DFT results

Pb3Cd3S5Se in P1, neutral Se interstitial, 24-atom cell, from the pure elements by r²SCAN -> E_f 1.61 eV
VF3 in Pm-3m, neutral vanadium vacancy (Vac(V)), 32-atom cell, F-rich by r2SCAN+D3(BJ) -> E_f -7.21 eV
V6PtGa in Pm-3, neutral V vacancy, 32-atom cell, from the pure elements by HSE06 (remark: doubtful: it includes the strain energy of another functional's geometry) -> E_f 2.89 eV
Zn5Zr4Sc in P4/mmm, neutral Zr on the Sc site (Zr(Sc)), 40-atom cell, from the pure elements by PET-OMat-S (machine-learned potential) -> E_f 0.17 eV
GaIn2P3 in Pmn21, neutral P interstitial (P(i)), 24-atom cell, from the pure elements by r²SCAN -> E_f 3.28 eV
VLiN2 in I-42d, neutral Li vacancy (Vac(Li)), 40-atom cell, from the pure elements by PBEsol (remark: doubtful) -> E_f 4.17 eV
Ti4CuSe8 in I-4m2, neutral N interstitial, 26-atom cell, from the pure elements by PET-MAD-S 1.6 (machine-learned potential) -> E_f 0.78 eV
Y6Ge2SbSe3 in P-1, neutral Sb on the Y site (Sb(Y)) (next to 1 Ge, 2 Sb and 3 Se), 36-atom cell, from the pure elements by rMS-RPBEl (remark: doubtful: it includes the strain energy of another functional's geometry) -> E_f 3.11 eV